- fluorinated monoclinic ZrO2(-111), with 18.0 F per nm², etch step *ZrF4 + HF(g) → *ZrF4-F + H (on 1 O) (HF splitting its H-F bond), at a site with one Zr that starts bonded to O at 1.97, O at 1.99, O at 2.24, F at 2.02, F at 2.07, F at 2.16 and F at 2.36 Å, 1.33 nm² cell: HSE06-D3(BJ)//r²SCAN+rVV10 (remark: not checked against measurements; the product is barely a minimum; the surface is metastable, as it has a lower form) energy of the product state with respect to the non-interacting reactants 0.53 eV
- a-HfO2 with a surface OH coverage of 6.7 per nm², reaction O-H* + HfCp(NMe2)3 → O-Hf(C5H5)(NMe2)2* + HNMe2 (HfCp(NMe2)3 = (cyclopentadienyl)tris(dimethylamido)hafnium) at a full inhibitor layer of 3-hexyne (bound by hexyne + H* → C6H11*; 2.5 per nm²), A = 1.19 nm² per cell: r²SCAN+rVV10 (remark: a surface atom is drawn up, over an unknown barrier; an unconfirmed saddle; one patch of a glass that a learned potential made) Bader charge of the reacting O atom at the transition state -1.29 e, Bader charge of the reacting H atom at the transition state 0.57 e, Bader charge of the reacting Hf atom at the transition state 2.40 e, Bader charge of the reacting N atom at the transition state -1.24 e
- non-crystalline In–Ga–Zn oxide with [In]:[Ga]:[Zn] = 2:1:3, O atom (of a hydroxyl; neighbours Zn at 2.07 Å (which has 5 O), In at 2.23 Å (6 O), In at 2.30 Å (6 O); H at 0.986 Å; 0.99 Å from the defect) at interstitial H (charge +1; as a hydroxyl; nearest metals In at 2.3 Å, Zn at 2.5 Å, In at 2.6 Å, Zn at 3.0 Å and In at 3.1 Å): LAK on r²SCAN geometries (remark: such values missed their lab check; a learned potential made the glass) ¹⁷O quadrupole coupling constant (C_Q) -5.03 MHz, quadrupole asymmetry parameter η 0.33
- La-doped tetragonal (P42/nmc) ZrO2 with La on 12.5% of cation sites and compensating vacancies on 3.12% of O sites, εxx = εyy = -2% referred to the polar phase's (001) plane, this phase's own lowest-energy orientation, one SQS realization, Zr28La4O62: DFT-r2SCAN (remark: the same calculation in r2SCAN+rVV10 missed its lab check; the tetragonal cell is distorted, and is tetragonal only on average) mean strain-clamped static permittivity, electronic plus ionic 36.1, total (electronic + ionic) out-of-plane dielectric constant at fixed strain, with the fourfold axis normal to the film 23.4, minimum principal static dielectric constant (clamped, constant strain) 23.0, intermediate principal static κ at fixed strain 38.4, largest eigenvalue of the static dielectric tensor at fixed strain 46.9
- amorphous ternary oxide containing gallium and zinc in a mole ratio of 2 to 1, 48 Ga atoms, quenched sample no. 1, free of defects: r²SCAN with semicore states (remark: such values missed their lab check; a learned potential made the glass) ⁷¹Ga C_Q magnitude averaged over all sites 16.4 MHz, mean absolute ⁷¹Ga quadrupolar coupling constant C_Q over the 37 sites coordinated by 4 O atoms 16.8 MHz, mean absolute ⁷¹Ga quadrupolar coupling constant C_Q over the 11 sites coordinated by 5 O atoms 15.2 MHz
- non-crystalline In–Ga–Zn oxide with [In]:[Ga]:[Zn] = 1:1:4, Ga atom (neighbours O at 1.83, 1.85, 1.85 and 1.87 Å; nearest metal In at 2.86 Å; 3.19 Å from the defect) at interstitial H (charge 0; as H on metal; nearest metals Zn at 1.7 Å, Zn at 1.8 Å, Ga at 3.1 Å, Ga at 3.2 Å and Zn at 3.7 Å): HSE06 on r²SCAN geometries (remark: a learned potential made the glass; the structure isn't a minimum in HSE06; this method's Ga and In couplings were 30 to 70% too small in two measured radicals; the isotropic part lacks core polarization; this form is never the stable one in HSE06) ⁶⁹Ga isotropic hyperfine coupling constant -39.4 MHz, principal hyperfine parameter Aii(⁶⁹Ga), smallest by absolute value -37.2 MHz, intermediate-magnitude principal value of the ⁶⁹Ga hyperfine tensor -40.3 MHz, gallium-69 principal hyperfine parameter A of largest magnitude -40.6 MHz
- low-density non-crystalline InGaZnO4 (mass density 5.53 g/cm³), O atom (bonded to 2 Ga and 2 Zn; to 1 Ga and 2 Zn without the defect; 3.44 Å from the defect) at an O vacancy holding one H (charge -1; as H on metal; the missing O was bonded to 2 In and 1 Ga; nearest metals In at 1.4 Å, In at 2.1 Å, Ga at 2.7 Å, Ga at 3.2 Å and Zn at 3.2 Å): DFT-r2SCAN (remark: not checked against measurements; a learned potential made the glass; it may ionize in a larger cell; metals trap two of the electrons, and in HSE06 such forms are almost never as stable as charge +1; without the cell's charged background, about 0.2 eV higher per unit of positive charge; with the core hole its sign may differ) O 1s binding energy shift without final-state effects, relative to the O average in the defect-free film -0.40 eV, O 1s BE shift (initial state only, same atom, defective minus pristine) 0.41 eV
- gas-phase reaction AlMe2(Me-amd) → AlMe(Me-amd) + Me, Me-amd: N,N'-dimethylacetamidinato: CCSD(T)//PBE0-D3(BJ) (remark: not checked against measurements) DH_298 (bond dissociation enthalpy) 353.9 kJ/mol
- CC(O)CHC(C)O(ads) → CHC(C)O(ads) + CCO(ads) on Rh(211): optB88-vdW//rev-vdW-DF2 (remark: the same calculation in rev-vdW-DF2 missed its lab check) reaction barrier measured from the adsorbed reactant 1.29 eV
- an intermediate of the gas-phase ligand exchange RhCl(PF3)2 + AlH3 → RhH(PF3)2 + AlH2Cl, singlet, with both the old and the new bonds: PW6B95-D3(BJ)//ωB97X-D3(BJ) (remark: not checked against measurements) enthalpy at 298 K with respect to the infinitely separated reactants -239.8 kJ/mol
- the gas-phase ion-pair formation e⁻ + SiMe2 → SiMe⁺ + CH3⁻ + e⁻: ωB97M-V//ωB97X-D3(BJ) (remark: not checked against measurements) 0 K thermochemical limit for the reaction 9.96 eV
- a-Al2O3 with a surface OH coverage of 7.2 per nm², reaction [C6H6N]* + Mo(cht)(CO)3 → [C6H6N]Mo(cht)(CO)2* + CO (Mo(cht)(CO)3 = tricarbonyl(cycloheptatriene)molybdenum) at a full inhibitor layer of aniline (bound by aniline + OH* → C6H6N* + H2O; 4.5 per nm²), less one molecule per cell,, A = 1.11 nm², P = 10 Pa: transition-state theory on r²SCAN+rVV10 (remark: not checked against measurements; a spectator ligand has slipped on or left its metal; from a constrained structure, not a true saddle; one patch of a glass that a learned potential made; the slab has a lower form; with estimated vibrations) Arrhenius activation energy for reaction from the adsorbed state (250 °C) 2.24 eV, log10 of the prefactor of the reaction from the adsorbed state in s⁻¹ at 250 °C 11.8, base-10 logarithm of the unimolecular rate constant from the adsorbed state in s⁻¹ at 250 °C -9.7, log10 of the reaction probability at 250 °C -21.8
- amorphous In-Zn oxide (In:Zn = 1:2), O atom (of a hydroxyl; neighbours Zn at 2.05 Å (which has 4 O), Zn at 2.23 Å (4 O), In at 2.29 Å (6 O), Zn at 2.44 Å (5 O); H at 0.972 Å; 0.97 Å from the defect) at interstitial H (charge +1; as a hydroxyl; nearest metals Zn at 2.4 Å, Zn at 2.6 Å, Zn at 2.6 Å, In at 2.7 Å and Zn at 2.8 Å): HSE06 ΔSCF on r²SCAN geometries (remark: a learned potential made the glass; without the cell's charged background, about 0.2 eV higher per unit of positive charge) core-electron binding energy shift ΔCEBE of O 1s from the O mean in the defect-free film 2.16 eV
- fluorinated bixbyite Y2O3(111) surface (9.3 F/nm²), surface F atom (bonded to 3 Y; 0.3 Å below the surface's top heavy atom; one of 15 alike): r²SCAN on r²SCAN+rVV10 geometries (remark: one of several forms of this termination) ground-state QTAIM charge of F -0.84 e, atoms-in-molecules (AIM) charge on F with the core vacancy present and its charge counted -0.04 e, initial-state ΔBE(F 1s) range across like atoms (max − min) 0.86 eV
- bare RuAl(110), surface Ru atom (bonded to H, 6 Al and 4 Ru, and to C of the adsorbate; 0.1 Å above the adsorbate-free surface's top heavy atom; one of 2 alike) beside intact adsorbed NiCp2, coverage 1.00 per nm²: r²SCAN ΔSCF on r²SCAN+rVV10 geometries (remark: its lab check passed, but had no case like this; partly dissociated, with a bond stretched by over 18%) EB(Ru 3d5/2) − EB(substrate Ru 3d5/2) 0.11 eV, initial-state Ru 3d5/2 chemical shift referenced to the substrate signal 0.15 eV, final-state relaxation term in BE(Ru 3d5/2) − BE(substrate Ru 3d5/2) -0.04 eV
- MoBr4/Mo(110): detailed balance with unit sticking on optB88-vdW//rev-vdW-DF2 (remark: the same calculation in rev-vdW-DF2 missed its lab check on binding energies; some starts fell apart, so it may be short-lived) log10 of the desorption rate constant in s⁻¹ at 200 °C -47.4, log10 of the desorption rate constant in s⁻¹ at 300 °C -36.1, log10 of the desorption rate constant in s⁻¹ at 400 °C -28.1